DFT results

Pd2Pt8Ag in C2/m, no. 12 by EAM (force field) -> incompressibility 274 GPa
Mo2CrIr5 in Amm2, no. 38, neutral Va_Mo (next to 2 Cr, 8 Ir and 2 Mo), 32-atom host supercell, chemical potentials taken from the elemental phases by r²SCAN -> energy of formation 2.89 eV
Nb2CoSi2 in C2/m by PBEsol (remark: without LO-TO splitting) -> highest Γ-point phonon frequency 487 cm⁻¹
MgCuO2 in P4/mmm, no. 123 by r2SCAN+D3(BJ) -> DOS within ~0.4 eV of EF 0.343 states/eV per atom
GeTe2(001) in C2/c, no. 15, d_slab = 17.2 Å by HSE12s -> calculated bandgap 0.90 eV; vs experiment: GeTe2 (phase not stated): optical gap 0.82 eV (film, annealed at 100 °C, partly crystallised, Tauc plot)
HfSeTe in Pm, no. 6 by MS-B86bl (remark: doubtful: it includes the strain energy of another functional's geometry) -> enthalpy of formation -1.06 eV per atom
Ag8Sn in I4/mmm, no. 139 by r²SCAN -> atomic volume 18.0 Å3/atom
FeGe5N6O3 in P1, no. 1, well-separated dopants by PBE0 (remark: doubtful: it includes the strain energy of another functional's geometry) -> defect pairing energy (negative when pairing is favourable) -0.035 eV
Y6AgAuZn4 in I4/mmm, no. 139 by PBEsol -> atomic volume 22.0 Å3/atom
InGa2BAs4 in R3m, no. 160 by SevenNet-l3i5 (machine-learned potential) -> second-order elastic constant C44 20.76 GPa, Poisson's ratio νH in the Hill approximation 0.340, empirically estimated Vickers hardness 3.222 GPa, longitudinal sound velocity vl (polycrystalline) 4.111 km s⁻¹, speed of sound (shear waves, polycrystal) 2.026 km s⁻¹, θD from elastic constants 239.7 K
WRhPt14 in P4/mmm, neutral Pt vacancy (site 4 of 5), 32-atom cell, from the pure elements by PET-OMat-S (machine-learned potential) -> energy of formation 1.02 eV
Al in I4/mmm, no. 139, In_Al, on 1 of 36 sublattice sites by PET-OMat-S (machine-learned potential) -> ΔE_sub 0.74 eV
NaO(11-20) in P63/mmc, no. 194, d_slab = 9.2 Å by r²SCAN -> ionization potential (IP) 3.37 eV
RhNi2Al4 in C2/m by PET-OMat-S (machine-learned potential) -> atomic volume 13.8 Å3/atom
In6GaAsP2Sb4 in Cm, no. 8 by PET-MAD-S 1.6+D3(BJ) (machine-learned potential) -> atomic volume 29.7 Å3/atom
AgTl2VCl6, slab cut parallel to the (10-10) plane, ~12 Å thick, indexed on the ordered crystal's axes, outermost Cl replaced by Br by r²SCAN -> highest spin moment of any atom 1.830 Bohr magnetons
WTi2Si2C5 in R3m, no. 160, Ge_C (site 3 of 5), on 1 of 20 sublattice sites by r²SCAN -> unit-cell parameter a 3.197 Å, c lattice constant 41.61 Å, average bond length at the dopant site (4 nearest neighbors) 2.336 Å, volume change per atom 2.803 %
CaPdRuGe2 in I-4m2, no. 119, Pt_Pd, on 1 of 5 sublattice sites by HSE06 -> DOS within ~0.4 eV of EF 0.263 states/eV per atom
YZn2Ge2 in Cmcm by HISS -> DOS within ~0.2 eV of EF 0.220 states/eV per atom
CuNbO3(010) in P-1, no. 2, d_slab = 18.0 Å by PBEsol -> E_vac − E_CBM 4.31 eV
Cu2InSn(100) in Pmmn, no. 59, d_slab = 6.1 Å by HISS+SOC -> work function Φ 4.21 eV
Fe2Pt4Ni3(100) in C2/m, no. 12, d_slab = 7.8 Å by HSE06 -> calculated bandgap 0.00 eV
Hf3Mn2Pd(110) in P4/mmm, no. 123, d_slab = 9.0 Å by PBEsol -> work function Φ 4.26 eV
In2TeSe in P-3m1, no. 164, neutral In_i, 32-atom host supercell by r2SCAN+D3(BJ) -> calculated width of the largest electronic gap close to EF 0.682 eV, calculated energy of the lowest unoccupied state relative to the highest occupied state 0.000 eV
zincblende CdS in F-43m, no. 216, Zr_Cd, on 1 of 16 sublattice sites by vdW-DF2 (remark: doubtful: the moment doesn't fit the electron count, so bands are partly filled on this k-mesh) -> total spin moment ms of the cell 1.034 Bohr magnetons, highest spin moment of any atom 0.582 Bohr magnetons
NiPdCu4Si2 in Cmmm, no. 65 by PET-OMat-S (machine-learned potential) -> NiCu2Si–PdCu2Si mixing energy (I4/mmm endmembers as reference) 15.56 meV atom⁻¹
MoCo5 in P-62m, no. 189 by PBEsol -> incompressibility 270 GPa
SrSn2Se3(10-10) in P-3m1, no. 164, d_slab = 11.1 Å by PBEsol -> ionization potential (IP) 4.83 eV
Mg3Y2Cu2 in Cmmm by r2SCAN+rVV10 -> enthalpy of formation -0.16 eV per atom
SrGeOSe2 in P212121 by r2SCAN+rVV10 -> enthalpy of formation -1.66 eV per atom
Mg3Sc12Zr in P4/mmm, no. 123, Hf_Sc (site 2 of 5), on 1 of 24 sublattice sites by optB88-vdW (remark: doubtful: it includes the strain energy of another functional's geometry) -> ΔE_sub 0.02 eV
V2CS2 in P-3m1, no. 164 by HSE06+D3(BJ) -> calculated bandgap 0.00 eV